1. Sc2CoIn in P4/mmm: HSE06 bulk modulus 83 GPa
2. rhombohedral ordered LuTe0.5S0.5 in R3m: PET-MAD-S 1.6 (machine-learned potential) bulk modulus 83 GPa
3. Al4P2AsSb in R3m: PBEsol bulk modulus 72 GPa
4. orthorhombic Cd2Hg2STe3 in Pmm2: PET-OMAD-S (machine-learned potential) bulk modulus 44 GPa